* CsTlBr3 (space group Fm-3m): HSEsol calculated minimum direct band gap 1.69 eV, calculated band gap in the presence of spin-orbit coupling 0.85 eV, density 4.98 g cm⁻³, energy above the convex hull of competing phases 13 meV/atom
* SrTi(BO3)2 (space group P63/m): r2SCAN net magnetization 0.00 Bohr magnetons per atom
* double perovskite Ba2EuBiO6 (space group C2/m): r2SCAN cell volume per atom 16.3 Å³/atom
* LuMo2Si2 (space group I4/mmm): PBE net magnetization 0.00 Bohr magnetons per atom